First-principles data

compound, case, functional, remark, "O K-edge XANES centre-of-gravity shift relative to the defect-free host at the same atom, averaged over the 3 sites coordinated by 3 In [eV]", "shift of the O K-edge absorption centroid relative to the same atom without the defect, mean over the 3 sites bonded to 1 In, 1 Ga and 1 Zn [eV]"
amorphous 3:1:2 indium-gallium-zinc oxide, O atom (of those within 4 Å) whose 1s level changes most at an O vacancy (charge +2), LAK with a full core hole on r²SCAN geometries, such values missed their lab check; a learned potential made the glass; some sites aren't minima in HSE06; some sites include a lasting rearrangement of the glass, 0.03, -0.35